Calculations on TaTi2SiC4 [P3m1, no. 156] (uniaxially strained by -1.6% along [0001]) with HSEsol yield a volume of 12.3 Å^3/atom.

Calculations on Sr4Te3 [R-3m, no. 166] (+2% [11-20] uniaxial strain, lateral dimensions fixed) with GGA-PBEsol (remark: without LO-TO splitting) yield a maximum zone-center phonon frequency (no LO-TO splitting) of 145 cm^-1.

With r²SCAN, we obtain for ScTe2 [P-1, no. 2] a volume of 31.1 Å^3/atom.

Calculations on ordered K0.5Na0.5Se3At [R3, no. 146] with r²SCAN yield a volume of 39.8 Å^3/atom.